Calculated properties

Formula & Space group & Case & Theory & Typical Rh–Rh nearest-neighbor distance [Å] & Typical separation of Rh from its nearest Co neighbour [Å] & Typical separation of Rh from its nearest Si neighbour [Å] & Typical Co–Co nearest-neighbor distance [Å] & Typical separation of Co from its nearest Si neighbour [Å] & Typical Si–Si nearest-neighbor distance [Å] \\
\hline
CoSi$_{2}$ & Fm$\bar{3}$m & randomly placed Rh atoms on Co sites, 36% of Co sites, equivalent to 12.1 per 100 total lattice sites & DFT (PBEsol) & 3.69 & 3.77 & 2.40 & 3.74 & 2.28 & 2.58 \\